Computed values

| Compound | Space group | Case | Functional | DOS within ~0.4 eV of EF [states/eV per atom] |
|---|---|---|---|---|
| AlCdC2Ni6 | P4/mmm | 2 + 2 superlattice | optB88-vdW | 0.541 |